crystal, space group, system, theory, D(E) averaged from about 0.4 eV below to about 0.4 eV above E_F [states/eV per atom]
Ag3 F2 S1, "C2/m, monoclinic", "Br(S) defect, substitution level 1/5", DFT (PBEsol), 0.292
Ni3 Pt1 Si4, "P21/m, monoclinic", -, r2SCAN meta-GGA, 0.271
Mg1 Rh6 W1, "P4/mmm, tetragonal", "Al(Mg) defect, substitution level 1/4", rev-vdW-DF2, 0.818
Au1 Cu2 Hf3 Zn3, "P31m, trigonal", -, DFT (PBEsol), 0.596